Computed values

Crystal & Case & Method & Remark & Binding energy offset of the titanium 2p3/2 photoemission peak from the substrate's own peak [eV] \\
\hline
clean C54-TiSi₂(001) & surface Ti atom (bonded to 8 Si, and to N of the adsorbate; 0.1 Å below the adsorbate-free surface's top heavy atom) beside intact adsorbed NH, at a coverage of 0.64/nm² & RPBE ΔSCF on r2SCAN+rVV10 geometries & its lab check passed, but had no case like this; the thin slab distorts; the surface is metastable, as it has a lower form & 0.43 \\